First-principles data

HSE06+D3 run on rhombohedral HgInPSe [R3m, #160] finished: calculated band gap = 0.73 eV
r2SCAN meta-GGA run on monoclinic NaTc3P2 [C2/m, #12] finished: calculated band gap = 0.00 eV
HSE06 hybrid DFT run on SrAu2S2 [I41/amd] finished: calculated band gap = 2.57 eV
r2SCAN meta-GGA run on tetragonal V4Cr5 [I4/mmm, #139] finished: calculated band gap = 0.00 eV
r2SCAN+rVV10 run on monoclinic Bi5Fe2O12 [C2/m, #12] finished: calculated band gap = 0.00 eV
an optimally tuned hybrid with spin-orbit coupling run on trigonal HgSb2O6 [P-31m, #162] finished: calculated band gap = 2.63 eV
an optimally tuned hybrid run on rhombohedral NaTbSe2 [R-3m, #166] (remark: 4f levels left out) finished: calculated band gap = 3.31 eV
HSE06 hybrid DFT run on cubic cesium nickel ferrocyanide (Cs2NiFe(CN)6) [Fm-3m, #225] finished: calculated band gap = 5.40 eV